First-principles data

La2Pt3ZnSi4 in P-4m2, tetragonal by r2SCAN -> closest Pt–Si contact distance 2.44 Å, closest Zn–Si contact distance 2.53 Å, closest La–Si contact distance 3.24 Å
KTmSiS4 in P2_1, monoclinic by r2SCAN -> hole eff. mass (b direction) 1.1 m_e, hole effective mass along a direction 10° from [10−1] 2.5 m_e, hole effective mass along a direction 8° from [101] 8.4 m_e